{"formula": "polar Pca2_1 ZrO2(111) slab between the (0001) faces of two ruthenium electrodes shorted together", "case": "8 cation planes thick, hcp Ru strained to fit the film, abrupt single-domain model, polarization counted from cubic fluorite, at the interface that the polarization points away from", "xc": "r2SCAN+rVV10", "remark": "not checked against measurements", "areal density of contacts between oxygen in the film and ruthenium in the electrode [per nm²]": 10.9, "shortest contact distance between film O and electrode Ru atoms [Å]": 1.98, "mean contact distance between the film's oxygen and the electrode's ruthenium atoms [Å]": 2.17, "areal density of contacts between zirconium in the film and ruthenium in the electrode [per nm²]": 32.8, "shortest contact distance between film Zr and electrode Ru atoms [Å]": 2.95, "mean contact distance between the film's zirconium and the electrode's ruthenium atoms [Å]": 3.44}